Calculated properties

Calculations on interstitial Mo in amorphous HfAl<sub>2</sub>O<sub>5</sub> (Fermi level in the centre of the gap) with DD-PBE0 on r2SCAN geometries (remark: not checked against measurements; a learned potential made the glass; a higher charge may be more stable) yield a ground-state charge state of 3 e.

Calculations on interstitial Tl in amorphous InGaZnO<sub>4</sub> (Fermi level in the centre of the gap) with DD-PBE0 on r2SCAN geometries (remark: not checked against measurements; a learned potential made the glass; the cell was lower at charge +2, which isn't counted) yield a ground-state charge state of 3 e.

Calculations on substitutional N on the C site at the Si core of the basal 30° Shockley partial dislocation in hexagonal carborundum (P6<sub>3</sub>mc) (4H polytype, Burgers vector 1/3⟨1-100⟩, line along ⟨11-20⟩, glide plane (0001), core structure: glide set, with its core atoms paired along the line, one defect per 12.3 Å of line) with HSE06 on r2SCAN geometries (remark: not checked against measurements) yield a ground-state charge of the core-segregated defect with E<sub>F</sub> at the middle of the band gap of 1 e and a thermodynamically stable defect charge state in bulk, midgap Fermi level of 1 e.

Calculations on an interstitial Ge solute atom in organically modified silicate glass (SiCOH) with two methyl groups to every three Si (Fermi level in the centre of the gap) with HSE06 on r2SCAN geometries (remark: not checked against measurements; the glass is a bond-switching model; no lower charge was tried) yield a ground-state charge state of 0.00 e.

Calculations on interstitial La in amorphous Si<sub>2</sub>N<sub>2</sub>O (Fermi level in the centre of the gap) with DD-PBE0 on r2SCAN geometries (remark: not checked against measurements; a learned potential made the glass; the guest binds to a flaw of the glass in some cells) yield a ground-state charge state of 1 e.

Calculations on an interstitial metal atom, Cs, in a-SiN:H with hydrogen concentration of 20 at.% (Fermi level in the centre of the gap) with PBEsol on r2SCAN geometries (remark: not checked against measurements; the glass is a bond-switching model; the guest binds to a flaw of the glass in some cells) yield a ground-state charge state of 1 e.

With HSE06 on r2SCAN geometries, we obtain for interstitial iron atom at a 30° Shockley partial dislocation in cubic elemental silicon (Fd-3m) (Burgers vector 1/6⟨112⟩, line along ⟨110⟩, glide plane (111), core structure: glide set, with its core atoms paired along the line, one defect per 15.4 Å of line) (remark: not checked against measurements) a ground-state charge of the core-segregated defect with E<sub>F</sub> at the middle of the band gap of 1 e, a thermodynamically stable defect charge state in bulk, midgap Fermi level of 1 e, a +1/0 charge-state transition energy at the dislocation core, referenced to the bulk valence band edge of 0.62 eV and a charge transition level ε(+1/0) in the bulk, relative to the VBM of 0.75 eV.

With PBEsol on r2SCAN geometries, we obtain for an isolated Na atom dissolved in a-SiOₓ of composition x = 1.5 (Fermi level in the centre of the gap) (remark: not checked against measurements; the glass is a bond-switching model) a ground-state charge state of 1 e.